formula	symmetry	case	method	remark	result	measured
AgMg2GaS4	Pmn21	temperature: 600, bands: hse06, carriers: holes, doping: 19	r2SCAN's bands fitted to HSE06's (with spin-orbit coupling)	-	SOC-included HSE06 gap of the input bands 3.42 eV	-
Hf2Si	I4/mcm	-	the Boltzmann equation for a metal (on r2SCAN's electron-phonon coupling, with PBEsol's spin-orbit correction)	-	electron λ_mfp (300 K, r2SCAN, any SOC correction applied) 10.1 nm; phonon-limited electrical resistivity at room temperature (r2SCAN, including any spin-orbit correction) 24.37 μΩ-cm; line resistivity at 8 nm linewidth and 300 K (square cross-section, r2SCAN with any spin-orbit coupling correction) 23.0 μΩ-cm; electron Drude lifetime τD at room temperature from r2SCAN, with spin–orbit correction if any 16.7 fs; resistivity anisotropy ρ_max/ρ_min (r2SCAN, with any spin-orbit correction) 2.38; ρph(300 K) along the best-conducting direction (r2SCAN, SOC-corrected where applicable) 14.95 μΩ-cm	-
Mg2V4O9	Cc	-	r2SCAN+U	-	bulk modulus 195 GPa	-
3R-AgInO2	-	-	r2SCAN+rVV10	-	shear modulus of elasticity 30 GPa; modulus of elasticity in tension 84 GPa	-
Ba2SrUO6	P21/c	-	HSE06 hybrid DFT	-	calculated minimum direct energy gap 4.20 eV	-
Ti3W13	Amm2	-	r2SCAN meta-GGA	-	net spin moment 0.00 Bohr magnetons per atom	-
CdAlAsSe	Pca21	-	r2SCAN meta-GGA	-	calculated bandgap 1.73 eV	-
BaHg2Sn2	P4/nmm	-	r2SCAN meta-GGA	-	V/N 29.7 Å³/atom	-
SrTa2O6	Pnma	-	r2SCANh	-	calculated bandgap 4.68 eV	band gap 4.4 eV (orthorhombic)
Mg3MnRh4(110)	Im-3m	-	r2SCAN meta-GGA	-	E_surf 1.79 J/m²	-
Na2Mn3O7	P-1	-	HSE06 hybrid DFT	-	calculated minimum direct energy gap 3.48 eV	-
MnAu2GeS4	I-4	-	HSE06 hybrid DFT	-	calculated bandgap 1.20 eV	-
Hf2CdN	P63/mmc	-	r2SCAN meta-GGA	-	V/N 16.8 Å³/atom	-
Au4(SO4)Te	P213	-	r2SCAN meta-GGA	-	V/N 16.7 Å³/atom	-
Ba3Sr4O7	Immm	-	HSE06 hybrid DFT	without LO-TO splitting	highest optical phonon frequency at Γ 445 cm^-1	-
Hf2NiGa3	Cm	-	r2SCAN meta-GGA	-	E_f -0.57 eV per atom	-
MgHfF6	R-3	-	r2SCAN meta-GGA	-	Raman efficiency of the most intense line above 50 cm⁻¹ 12.1 10⁻⁹ per cm and steradian; total Raman efficiency S_tot for shifts above 50 cm⁻¹ without LO lines 40.7 10⁻⁹ per cm and steradian; area of the dominant Raman line normalised to that of the whole spectrum 30 %; highest zone-centre vibrational wavenumber excluding the longitudinal-optical (LO) shift 659 cm^-1	-
SrCd2ZnSe4	I-4	-	r2SCAN+rVV10	-	theoretical density 4.89 g/cm^3; decomposition energy (negative if stable) 144 meV atom⁻¹; cohesion energy 3.16 eV per atom	-
Ta3NbC	C2/m	-	r2SCAN meta-GGA	-	theoretical density 13.77 g/cm^3; decomposition energy (negative if stable) 90 meV atom⁻¹; cohesion energy 7.91 eV per atom; total density of states (TDOS) at EF 0.59 per eV per atom	-
BiTa2O6F	Imma	carriers: electrons	HSE06 hybrid DFT	-	smallest principal electron effective mass (HSE06, no spin-orbit coupling) 0.52 mₑ; me* (HSE06 w/o SOC, heaviest direction) 0.75 mₑ; assured conduction-band density of states effective mass at the HSE06 level without spin–orbit interaction 0.62 mₑ; conduction-band complexity factor from non-SOC HSE06 0.90; assured n-type complexity factor calculated with HSE06 neglecting spin-orbit interaction 0.90; non-SOC HSE06 minimum direct CB to CB+1 energy difference near the conduction band bottom 0.68 eV	-
GdSeF	P4/nmm	-	r2SCAN meta-GGA	-	E_f -3.16 eV per atom	-
AgAl3As2Te2	P-4m2	(001) surface	r2SCAN+rVV10	may be polar	E_surf 0.98 J/m²	-
RbHSeO4	P212121	-	r2SCAN+rVV10	-	shear modulus of elasticity 12 GPa; modulus of elasticity in tension 31 GPa	-
Zr3GaO	Cmcm	-	r2SCAN meta-GGA	-	shear modulus of elasticity 78 GPa; modulus of elasticity in tension 199 GPa	-